Computed values

Calculations on GeSi2C2Sn [Imm2] (-0.75% biaxial strain in the (010) plane) with r2SCAN yield a unit cell dimension a of 3.090 Å, a unit-cell edge length b of 11.54 Å, a c-axis lattice parameter of 4.936 Å, a crystal density of 5.123 g cm⁻³, a mean NN distance of 2.044 Å and a shortest Sn nearest-neighbour distance of 2.401 Å. Calculations on RbAgO [#129] with PBEsol (remark: without LO-TO splitting) yield a maximum zone-center phonon frequency (no LO-TO splitting) of 575 1/cm. With r2SCAN+rVV10, we obtain for SrO [#129] an electron effective mass m* of 0.41 m0. When SrO (Fm-3m) is measured, the electron mass is 0.77 m_e (polaron, Hall mobility). With PET-OMat-S (machine-learned potential), we obtain for PbZn2N2 [#10] a bulk modulus K of 58 GPa.